Simulation summary

Q: What does r2SCAN meta-GGA give for VNb₂W₃ in P4/mmm, #123 (remark: without LO-TO splitting)?
A: The highest-frequency Γ mode without LO–TO splitting is 306 cm-1.

Task: estimate the DFT (PBEsol) result for BaLuO₆I in P312, #149 (remark: without LO-TO splitting).
Answer: highest-frequency Γ mode without LO–TO splitting 668 cm-1

Q: What does DFT (PBEsol) give for Zn₂Ga₃ScO₈ in R-3m, #166 (fixed Zn₂Ga₃AlO₈ cell) (remark: without LO-TO splitting)?
A: The highest-frequency Γ mode without LO–TO splitting is 718 cm-1.

Q: What does DFT (PBEsol) give for Ca₂CuSnN in P4/mmm, #123 (remark: without LO-TO splitting)?
A: The highest-frequency Γ mode without LO–TO splitting is 693 cm-1.

Q: What does DFT (PBEsol) give for CsRb2ReO4 in I-4 (+2.4% biaxial strain in the (001) plane, other dimensions held) (remark: without LO-TO splitting)?
A: The highest-frequency Γ mode without LO–TO splitting is 834 cm-1.

Q: What does DFT (PBEsol) give for PbZn3Se3Te in R3m (on the lattice of CdZn3Se3Te) (remark: without LO-TO splitting)?
A: The highest-frequency Γ mode without LO–TO splitting is 247 cm-1.

Q: What does PET-OMat-S (machine-learned potential) give for In₆PSb₅ in Pmm2, #25 (remark: without LO-TO splitting)?
A: The highest-frequency Γ mode without LO–TO splitting is 278 cm-1.

Task: estimate the DFT-LDA result for BeZnSeTe in P3m1, #156 (remark: without LO-TO splitting).
Answer: highest-frequency Γ mode without LO–TO splitting 523 cm-1

Task: estimate the PET-MAD-S 1.6 (machine-learned potential) result for Tl₂SnZn₂Te₄ in C2/m, #12 (remark: without LO-TO splitting).
Answer: highest-frequency Γ mode without LO–TO splitting 179 cm-1

Task: estimate the HSE06 hybrid DFT result for InB₃N₂As₂ in P3m1, #156 (remark: without LO-TO splitting).
Answer: highest-frequency Γ mode without LO–TO splitting 980 cm-1

Task: estimate the optPBE-vdW result for V2Si in I4/mcm (remark: without LO-TO splitting).
Answer: highest-frequency Γ mode without LO–TO splitting 492 cm-1

Task: estimate the r2SCAN meta-GGA result for Sr₂Hg₂PAs in P-6m2, #187 (remark: without LO-TO splitting).
Answer: highest-frequency Γ mode without LO–TO splitting 146 cm-1

Task: estimate the r2SCAN meta-GGA result for L12 Fe₃Ga in Pm-3m, #221 (remark: without LO-TO splitting).
Answer: highest-frequency Γ mode without LO–TO splitting 309 cm-1

Q: What does DFT (PBEsol) give for Li₃As in Pm-3n, #223 (fixed Li₃P cell) (remark: without LO-TO splitting)?
A: The highest-frequency Γ mode without LO–TO splitting is 598 cm-1.

Task: estimate the PET-OMat-S (machine-learned potential) result for NbVFe in Imma (+1.2% biaxial strain in the (010) plane) (remark: without LO-TO splitting).
Answer: highest-frequency Γ mode without LO–TO splitting 353 cm-1

Task: estimate the Stillinger-Weber (force field) result for CdHg₂Zn₂Te₅ in I-4m2, #119 (remark: without LO-TO splitting).
Answer: highest-frequency Γ mode without LO–TO splitting 267 cm-1